Relaxed structures from a DFT study of Al on Hf's site in a stack of amorphous HfO2 between TiN(001) electrodes

They can include metastable forms and reference structures, such as a clean host or a free molecule. Learned potentials proposed many of the starting structures, and made any amorphous part.

A periodic cell (AlHf52N65O106Ti65), relaxed in r2SCAN:
289
Lattice="10.79 0 0 0 10.79 0 -0.3902 -0.1193 27.2244" pbc="T T T"
Ti 5.702 5.716 0.044
N 1.153 6.934 0.048
N 9.431 8.641 0.007
N 0.326 0.309 0.078
Ti 2.406 0.711 0.053
N 4.481 1.157 0.072
Ti 6.539 1.67 0.081
N 8.63 1.986 0.082
Ti 10.698 2.312 0.099
Ti 8.167 4.061 0.07
Ti 1.624 4.92 0.065
N 7.776 6.146 0.068
Ti 9.852 6.547 0.098
Ti 3.246 7.337 0.064
Ti 7.318 8.138 0.077
Ti 0.759 9.031 0.113
Ti 4.87 9.872 0.088
Ti 9.075 10.771 0.125
N 2.403 0.731 2.145
N 10.706 2.389 2.145
Ti 2.004 2.795 2.116
N 4.06 3.226 2.105
Ti 6.125 3.633 2.111
N 8.204 4.059 2.147
Ti 10.293 4.473 2.103
N 1.575 4.873 2.126
Ti 3.629 5.301 2.115
N 5.713 5.714 2.111
N 3.232 7.368 2.132
Ti 5.315 7.791 2.15
N 7.373 8.21 2.139
Ti 9.445 8.611 2.099
Ti 2.821 9.446 2.073
Ti 6.949 10.304 2.086
Ti 0.326 0.326 2.179
Ti 4.479 1.147 2.153
N 6.547 1.574 2.154
Ti 8.627 1.982 2.167
Ti 7.788 6.137 2.158
N 9.866 6.542 2.158
Ti 1.155 6.942 2.16
N 0.742 9.031 2.17
N 4.886 9.865 2.155
N 9.041 10.703 2.168
Ti 10.697 2.393 4.25
N 1.985 2.807 4.243
Ti 4.055 3.229 4.242
N 6.13 3.639 4.236
N 10.287 4.468 4.244
Ti 1.578 4.879 4.232
N 3.642 5.295 4.246
Ti 5.709 5.714 4.243
N 5.308 7.79 4.244
N 0.327 0.32 4.29
Ti 2.404 0.721 4.285
N 4.473 1.151 4.264
Ti 6.553 1.554 4.275
N 8.624 1.978 4.279
Ti 8.209 4.052 4.255
N 7.796 6.131 4.256
Ti 9.872 6.548 4.275
N 1.157 6.958 4.251
Ti 3.227 7.384 4.255
Ti 7.389 8.221 4.263
N 9.457 8.621 4.265
Ti 0.742 9.042 4.266
N 2.819 9.451 4.26
Ti 4.89 9.862 4.266
N 6.965 10.282 4.261
Ti 9.037 10.689 4.299
Ti 6.133 3.626 6.346
N 5.72 5.71 6.332
Ti 1.15 6.96 6.336
Ti 5.321 7.8 6.338
Ti 0.327 0.335 6.403
N 2.396 0.746 6.4
Ti 4.464 1.17 6.38
N 6.548 1.558 6.386
Ti 8.617 1.981 6.395
N 10.693 2.395 6.404
Ti 1.967 2.803 6.365
N 4.053 3.218 6.368
N 8.211 4.045 6.362
Ti 10.3 4.466 6.363
N 1.571 4.883 6.389
Ti 3.654 5.279 6.389
Ti 7.796 6.119 6.372
N 9.879 6.54 6.378
N 3.236 7.374 6.354
N 7.395 8.207 6.367
Ti 9.479 8.62 6.412
N 0.744 9.04 6.378
Ti 2.814 9.459 6.442
N 4.893 9.872 6.378
Ti 6.968 10.273 6.42
N 9.041 10.694 6.415
N 6.131 3.627 8.391
Ti 8.204 3.988 8.416
Ti 5.702 5.714 8.391
N 1.174 6.972 8.435
Ti 3.254 7.332 8.358
N 5.316 7.795 8.435
Ti 7.378 8.229 8.426
Ti 0.741 9.006 8.432
Ti 4.933 9.86 8.425
Ti 2.387 0.793 8.477
Ti 6.513 1.551 8.459
Ti -0.085 2.457 8.529
N 1.965 2.821 8.47
Ti 4.063 3.225 8.461
N 10.291 4.468 8.464
Ti 1.534 4.886 8.529
N 7.802 6.109 8.488
Ti 9.963 6.515 8.452
Ti 9.024 10.7 8.493
N 0.335 0.341 8.585
N 4.456 1.174 8.593
N 8.572 1.967 8.611
N 3.652 5.295 8.575
N 9.501 8.618 8.577
N 2.846 9.416 8.565
N 6.962 10.247 8.616
O 5.716 5.712 10.424
O 10.423 2.284 10.513
O 8.161 4.029 10.545
O 1.695 5.188 10.547
O 7.627 8.161 10.492
O 0.793 9.215 10.524
O 2.462 0.599 10.618
O 6.476 1.366 10.594
O 4.131 3.188 10.571
Hf 7.675 5.99 10.612
O 9.811 6.503 10.584
Hf 2.905 9.282 10.709
O 4.779 10.241 10.69
O 8.996 10.695 10.679
Hf 3.771 5.181 10.81
Al 4.542 1.427 10.858
Hf 0.417 0.563 11.148
Hf 8.382 2.136 11.086
O 3.454 7.358 11.078
Hf 9.733 8.511 11.183
Hf 6.769 9.943 11.235
Hf 0.544 5.567 12.156
O 5.717 8.527 12.519
O 7.641 6.181 12.648
O 8.357 9.058 12.639
O 4.344 1.561 12.718
O -0.093 9.983 12.748
O 1.268 1.389 12.773
O 9.455 1.717 12.832
O 4.31 5.431 12.818
O 10.52 7.44 12.773
O 2.644 9.266 12.816
O 7.056 0.321 12.917
O 6.717 3.302 12.924
O 1.636 4.088 12.985
O 9.864 4.412 12.998
Hf 3.984 7.518 13.248
O 1.902 6.608 13.481
Hf 2.841 0.572 13.714
Hf 4.899 3.695 13.807
Hf 7.933 4.569 13.823
Hf 7.198 7.812 13.771
Hf 9.022 10.723 13.803
Hf 0.386 2.896 13.913
Hf 0.882 8.465 14.135
Hf 6.107 0.56 14.729
O 5.498 7.182 14.663
O 4.407 10.22 14.691
O 2.355 2.085 14.918
O 6.199 4.699 15.02
O 7.37 9.407 14.999
O 8.009 1.106 15.226
O 5.083 2.206 15.233
O 2.956 7.848 15.16
O 1.783 10.132 15.155
O 8.162 6.446 15.274
O 9.963 9.525 15.268
O -0.182 1.45 15.42
O 8.909 3.835 15.407
O 3.561 4.45 15.412
O 0.585 4.547 15.459
Hf 2.108 5.848 15.471
O 0.34 7.098 15.811
Hf 9.777 5.454 16.412
Hf 6.208 6.264 16.409
Hf 3.754 9.398 16.435
Hf 3.475 2.607 16.544
Hf 9.024 2.242 16.649
Hf 0.413 10.605 16.596
O 6.139 10.656 16.733
Hf 7.988 9.632 16.939
O 3.347 0.637 17.104
O 4.83 7.759 17.104
O 9.343 0.37 17.429
O 7.335 2.378 17.648
O 2.172 6.308 17.58
O 10.186 3.606 17.694
O 7.673 5.251 17.668
O 1.979 9.273 17.697
O 5.044 5.227 17.797
O 7.277 7.832 17.796
O 4.905 2.55 18.024
O 2.352 3.588 17.965
O 10.151 9.053 17.974
O 1.033 1.091 18.074
O 10.057 6.34 18.265
Hf 0.828 7.654 18.388
O 4.465 9.833 18.516
Hf 5.898 0.832 18.626
Hf 6.394 3.837 18.661
O 7.527 10.401 18.836
Hf 3.294 5.208 18.916
Hf 2.661 0.087 19.04
Hf 0.682 2.858 19.109
Hf 5.388 8.087 19.058
Hf 8.321 6.498 19.393
Hf 9.53 10.35 19.559
O 9.731 1.58 19.76
O 3.811 7.038 19.916
O 6.811 2.112 20.05
O 6.402 6.625 20.093
O 0.697 10.1 20.116
O 4.431 0.996 20.185
O 4.705 4.219 20.221
O 7.642 4.53 20.208
O 8.63 8.477 20.178
O 1.17 7.063 20.299
O 1.96 1.641 20.408
O 2.076 4.354 20.391
O 10.347 3.8 20.552
O 5.947 9.311 20.633
Hf 8.527 2.779 20.839
O 3.043 9.642 20.769
O 9.371 6.254 21.187
Hf 3.436 2.85 21.468
Hf 0.445 5.357 21.472
Hf 5.748 5.372 21.671
Hf 2.78 7.649 21.734
Hf 1.504 -0.005 21.836
Hf 7.656 9.071 21.841
Hf 4.712 10.44 21.803
O 9.054 10.624 21.795
O 3.296 0.971 22.552
O 4.166 6.178 22.648
O 4.971 3.514 22.699
O 6.652 7.244 22.655
O 8.417 2.375 22.763
O 1.712 6.247 22.794
O 4.246 8.673 22.791
O 2.222 3.551 22.945
O 1.693 9.119 22.922
O 7.092 4.785 23.007
O 6.428 10.378 22.965
O 0.537 1.224 23.054
O 10.091 4.817 23.116
Hf 8.555 6.199 23.059
O 8.993 8.207 23.11
Hf 9.428 0.995 23.581
Hf 2.956 5.234 24.276
Hf 5.173 7.558 24.291
Hf 5.938 3.602 24.596
Hf 1.724 2.387 24.659
O 5.119 5.557 24.985
O 3.078 7.251 24.99
Hf 2.325 9.271 24.957
O 8.565 10.525 24.96
O 6.114 1.622 25.083
O 10.355 2.309 25.066
O 3.609 3.315 25.103
Hf 9.85 4.322 25.105
O 9.251 6.393 25.06
O 6.938 8.283 25.131
Hf 9.206 8.476 25.124
O 4.544 9.541 25.139
Hf 6.394 10.452 25.072
O 2.129 0.506 25.173
O 7.861 3.897 25.248
O 1.203 4.566 25.157
O 0.34 8.931 25.231
N 1.609 2.641 27.087
N 5.731 3.563 27.081
N 2.433 9.297 27.141
Ti 3.678 3.096 27.217
N 9.905 4.338 27.216
N 3.246 5.183 27.209
N 4.919 7.657 27.219
N 6.567 10.212 27.192

A periodic cell (Hf53N65O106Ti65), relaxed in r2SCAN:
289
Lattice="10.79 0 0 0 10.79 0 -0.3902 -0.1193 27.2244" pbc="T T T"
N 10.308 4.459 0.005
Ti 5.719 5.718 0.038
N 1.169 6.938 0.044
N 9.449 8.644 0.001
N 0.344 0.313 0.073
Ti 2.422 0.718 0.056
N 4.5 1.161 0.065
Ti 6.559 1.674 0.078
N 8.648 1.99 0.078
Ti 10.714 2.31 0.103
Ti 8.176 4.068 0.074
Ti 1.639 4.919 0.067
N 7.794 6.15 0.064
Ti 9.873 6.554 0.096
Ti 3.261 7.342 0.059
Ti 7.34 8.141 0.073
Ti 0.773 9.04 0.11
Ti 4.891 9.883 0.087
Ti 9.095 10.771 0.121
N 2.425 0.741 2.143
Ti 4.501 1.156 2.14
N 10.725 2.397 2.144
Ti 2.023 2.805 2.114
N 4.08 3.236 2.101
Ti 6.146 3.642 2.111
N 8.223 4.067 2.145
Ti 10.313 4.48 2.105
N 1.596 4.881 2.124
Ti 3.649 5.31 2.099
N 5.733 5.723 2.106
N 3.253 7.376 2.124
Ti 5.336 7.8 2.143
N 7.395 8.219 2.132
Ti 9.467 8.62 2.093
Ti 2.842 9.453 2.072
N 4.907 9.875 2.15
Ti 6.969 10.313 2.085
Ti 0.346 0.336 2.174
N 6.567 1.583 2.15
Ti 8.646 1.991 2.158
Ti 7.806 6.145 2.151
N 9.886 6.551 2.153
Ti 1.176 6.949 2.154
N 0.763 9.039 2.164
N 9.062 10.712 2.162
Ti 10.722 2.405 4.245
N 2.01 2.822 4.235
Ti 4.08 3.244 4.232
N 6.154 3.654 4.232
Ti 8.231 4.066 4.247
N 10.31 4.482 4.239
Ti 1.606 4.894 4.223
N 3.666 5.311 4.238
Ti 5.729 5.728 4.233
N 7.82 6.144 4.249
N 1.18 6.972 4.242
Ti 3.251 7.397 4.238
N 5.332 7.804 4.231
N 6.989 10.295 4.25
N 0.352 0.334 4.279
Ti 2.429 0.737 4.275
N 4.497 1.166 4.26
Ti 6.578 1.569 4.271
N 8.648 1.992 4.275
Ti 9.895 6.564 4.267
Ti 7.414 8.234 4.251
N 9.482 8.635 4.255
Ti 0.766 9.057 4.254
N 2.843 9.465 4.25
Ti 4.914 9.876 4.254
Ti 9.063 10.702 4.289
N 4.081 3.242 6.348
Ti 6.161 3.647 6.341
N 5.746 5.731 6.321
Ti 1.174 6.982 6.325
N 3.262 7.394 6.334
Ti 5.351 7.818 6.317
Ti 0.353 0.347 6.388
N 2.422 0.768 6.374
Ti 4.496 1.19 6.4
N 6.579 1.578 6.366
Ti 8.645 2.005 6.4
N -0.068 2.414 6.388
Ti 1.996 2.826 6.353
N 8.238 4.065 6.351
Ti 10.324 4.49 6.351
N 1.598 4.904 6.378
Ti 3.68 5.301 6.391
Ti 7.823 6.132 6.367
N 9.904 6.558 6.364
N 7.423 8.224 6.354
Ti 9.508 8.633 6.398
N 0.77 9.059 6.362
Ti 2.838 9.483 6.425
N 4.922 9.89 6.364
Ti 6.997 10.292 6.4
N 9.069 10.712 6.399
Ti 3.277 7.367 8.327
Ti 2.393 0.812 8.43
Ti 6.564 1.563 8.419
Ti 4.076 3.314 8.419
N 6.157 3.655 8.395
Ti 8.228 4.027 8.405
Ti 5.727 5.75 8.379
Ti 9.989 6.536 8.428
N 1.201 6.996 8.433
N 5.347 7.818 8.415
Ti 7.414 8.255 8.408
Ti 0.765 9.03 8.413
Ti 4.981 9.835 8.411
Ti -0.04 2.481 8.496
N 1.999 2.851 8.462
N 10.318 4.491 8.451
Ti 1.562 4.909 8.505
N 7.83 6.134 8.488
N 2.872 9.447 8.547
Ti 9.067 10.705 8.471
N 0.369 0.357 8.567
N 4.485 1.206 8.576
N 8.613 1.991 8.633
N 3.667 5.354 8.573
N 9.53 8.635 8.569
N 7 10.271 8.577
O 5.738 5.753 10.44
O 10.523 2.323 10.494
O 8.199 4.068 10.547
O 7.667 8.183 10.498
O 0.808 9.241 10.533
O 2.499 0.617 10.624
O 6.581 1.334 10.61
O 4.111 3.367 10.602
O 1.696 5.176 10.589
Hf 7.683 6.018 10.612
O 9.845 6.522 10.562
O 4.849 10.084 10.645
Hf 2.902 9.285 10.682
O 9.077 10.693 10.661
Hf 4.496 1.454 10.785
Hf 3.768 5.353 10.813
Hf 8.498 2.163 10.96
O 3.542 7.431 11.059
Hf 0.428 0.588 11.195
Hf 9.731 8.562 11.159
Hf 6.821 9.928 11.303
Hf 0.437 5.657 12.066
O 5.801 8.542 12.57
O 7.678 6.212 12.662
O 8.389 9.117 12.658
O 1.343 1.5 12.761
O 9.517 1.68 12.752
O 10.405 7.461 12.754
O 2.712 9.366 12.796
O -0.042 10.024 12.781
O 4.304 1.605 12.855
O 6.697 3.379 12.936
O 4.269 5.498 12.896
O 7.016 0.308 12.974
O 9.887 4.385 12.98
O 1.898 6.781 13.137
O 1.631 4.336 13.287
Hf 4.055 7.612 13.263
Hf 2.815 0.552 13.813
Hf 7.949 4.599 13.841
Hf 7.306 7.826 13.849
Hf 9.046 -0.011 13.875
Hf 4.932 3.728 13.869
Hf 0.353 2.86 13.981
Hf 0.873 8.442 14.081
O 5.574 7.249 14.712
Hf 6.108 0.551 14.797
O 4.399 10.174 14.757
Hf 2.041 5.585 14.896
O 2.257 2.054 15
O 7.452 9.476 15.047
O 7.962 1.29 15.136
O 6.227 4.71 15.067
O 2.932 7.723 15.069
O 10.017 9.441 15.243
O 1.792 10.054 15.2
O 10.521 1.352 15.326
O 5.062 2.202 15.272
O 8.183 6.456 15.313
O 8.968 3.863 15.404
O 3.581 4.405 15.434
O 0.36 6.847 15.452
O 0.648 4.324 15.604
Hf 9.905 5.434 16.419
Hf 3.635 9.292 16.433
Hf 6.178 6.261 16.457
Hf 3.45 2.586 16.575
Hf 0.367 10.542 16.622
Hf 8.963 2.256 16.66
O 6.233 10.699 16.786
Hf 7.971 9.565 17.03
O 3.302 0.596 17.091
O 4.729 7.697 17.141
O 9.283 0.372 17.358
O 7.32 2.394 17.695
O 10.144 3.597 17.739
O 7.602 5.242 17.726
O 1.914 9.248 17.729
O 4.978 5.199 17.806
O 7.186 7.81 17.837
O 1.963 6.38 17.852
O 2.329 3.543 18.002
O 10.089 9.078 17.974
O 0.977 1.057 18.079
O 4.881 2.499 18.05
O 10.014 6.433 18.248
O 4.449 9.814 18.487
Hf 5.901 0.812 18.668
Hf 6.322 3.835 18.7
Hf 0.77 7.736 18.672
Hf 3.197 5.218 18.88
O 7.546 10.393 18.909
Hf 2.655 0.076 19.027
Hf 0.653 2.841 19.13
Hf 5.296 8.046 19.099
Hf 8.285 6.449 19.413
Hf 9.505 10.356 19.608
O 9.711 1.565 19.778
O 3.76 7.01 19.997
O 6.783 2.082 20.09
O 6.365 6.612 20.117
O 0.685 9.968 20.097
O 4.403 0.969 20.191
O 4.663 4.206 20.24
O 7.585 4.507 20.244
O 8.639 8.432 20.188
O 1.925 1.595 20.408
O 2.035 4.337 20.408
O 1.094 7.081 20.537
O 10.32 3.779 20.576
O 5.922 9.288 20.63
O 3.036 9.614 20.774
Hf 8.498 2.772 20.859
O 9.336 6.192 21.212
Hf 3.416 2.835 21.467
Hf 0.442 5.307 21.546
Hf 5.711 5.347 21.679
Hf 1.492 -0.051 21.824
Hf 2.763 7.606 21.817
Hf 7.641 9.031 21.838
Hf 4.697 10.42 21.816
O 9.064 10.589 21.791
O 3.272 0.94 22.553
O 4.953 3.483 22.7
O 4.164 6.162 22.703
O 6.643 7.232 22.671
O 8.401 2.346 22.773
O 4.24 8.67 22.827
O 2.205 3.528 22.948
O 1.711 6.194 22.887
O 1.687 9.105 22.945
O 7.062 4.764 23.017
O 6.433 10.359 22.958
O 0.543 1.189 23.051
O 10.061 4.775 23.144
Hf 8.531 6.174 23.078
O 8.986 8.182 23.109
Hf 9.438 0.983 23.589
Hf 2.962 5.231 24.338
Hf 5.185 7.551 24.319
Hf 5.939 3.592 24.593
Hf 1.727 2.377 24.651
O 5.143 5.552 25.011
O 3.095 7.257 25.016
Hf 2.346 9.281 24.968
O 8.58 10.515 24.959
O 6.133 1.617 25.082
O 10.362 2.295 25.063
O 3.62 3.3 25.103
Hf 9.852 4.309 25.127
O 9.271 6.386 25.068
O 6.957 8.282 25.135
Hf 9.228 8.467 25.118
Hf 6.412 10.448 25.067
O 2.145 0.507 25.18
O 1.202 4.541 25.171
O 0.358 8.935 25.233
O 4.562 9.548 25.151
O 7.865 3.9 25.25
N 1.624 2.642 27.095
N 5.745 3.563 27.082
N 2.452 9.303 27.143
Ti 3.695 3.096 27.217
N 3.259 5.187 27.182
N 4.94 7.662 27.212
N 6.586 10.218 27.188
